First-principles data

Zn2SnO4 (P4122) with 25% Ti substitution for Sn (3.1×10²¹ cm⁻³) (periodic array of neutral dopants, at the undoped r2SCAN lattice, no spin-orbit coupling) was studied in HSE06 on r2SCAN geometries (remark: not checked against measurements; other states lie between the host-like edges), where its calculated occupied–unoccupied gap of the doped cell on the sampled k-grid equals 3.484 eV.

hexagonal SiC (4H, P6₃mc) with 1.3×10²¹ S atoms/cm³ occupying 2.78% of the C positions (periodic array of neutral dopants, site beside 4 Si (hexagonal), at the undoped r2SCAN lattice, site symmetry m, no spin-orbit coupling) was studied in HSE06 on r2SCAN geometries (remark: not checked against measurements; another form is close in energy, and other methods may prefer it), where its calculated occupied–unoccupied gap of the doped cell on the sampled k-grid equals 0.700 eV.